Simulation summary

Within SevenNet-l3i5 (machine-learned potential), tetragonal zinc phosphide (+0.8% uniaxial strain parallel to [100]) is found to have a strain energy of 0.289 meV/atom and a uniaxial stress (tension positive) of 0.603 GPa.
A sheet of TiBr2 (+1.2% uniaxial strain along a shortest lattice vector) was studied in r2SCAN+rVV10, where its strain energy equals 1.131 meV/atom and its 2D uniaxial stress σ (positive in tension) equals 0.846 N/m.
wurtzite beryllium telluride was studied in DFT (PBE), where its average volume per atom equals 22.8 Å^3/atom.
cubic Fe₄C (space group P4̄3m) (lattice parameters set to Fe₄N values) was studied in DFT (PBE), where its magnetic moment equals 1.67 μ_B/atom.
Within rev-vdW-DF2, orthorhombic Ge₂SSe (space group Pmn2₁) (under biaxial strain of +1.2% in the (010) plane) is found to have a cell length a of 3.833 Å, a b-axis length of 10.76 Å, a unit-cell parameter c of 4.407 Å, a ρ of 4.685 g/cm³, an average nearest-neighbor distance ⟨d_NN⟩ of 2.517 Å and a minimum distance from Se to its nearest neighbors of 2.592 Å.
Within DFT-LDA, tetragonal Ca₅Si₃ (space group I4/mcm) (remark: doubtful) is found to have a density of electronic states g(E) within roughly 0.4 eV on either side of the Fermi level of 0.427 states/eV per atom.
Within revPBE, hexagonal manganese telluride (space group P6₃/mmc) (external pressure of 6 GPa) (remark: doubtful) is found to have a density of electronic states g(E) within roughly 0.2 eV on either side of the Fermi level of 0.532 states/eV per atom.
Within HSEsol, a sheet of Mo₂S₃Se is found to have a calculated VBM–CBM gap of 2.25 eV.
Within MACE-MPA-0 (machine-learned potential), cubic Ti₂BiKO₆ (space group Fm3̄m) is found to have an average volume per atom of 12.0 Å^3/atom.
Within DFT (PBE), rhombohedral ZnSiPAs (space group R3m) is found to have a cell length a of 3.903 Å, a unit-cell parameter c of 19.11 Å, a ρ of 3.939 g/cm³, an average nearest-neighbor distance ⟨d_NN⟩ of 2.353 Å, a minimum distance from As to its nearest neighbors of 2.308 Å and a longest As–X distance (X = first-shell neighbor) of 2.378 Å.
Within SevenNet-l3i5 (machine-learned potential), tetragonal indium oxide (space group P4̄m2) is found to have an enthalpy of formation of -1.24 eV per atom. Experiment gives In2O3 (Ia-3) a formation enthalpy of -221.3 kcal/mol (298 K).
rhombohedral Cd₇S₆Se (space group R3m) was studied in rSCAN, where its CBM effective mass equals 0.13 mₑ.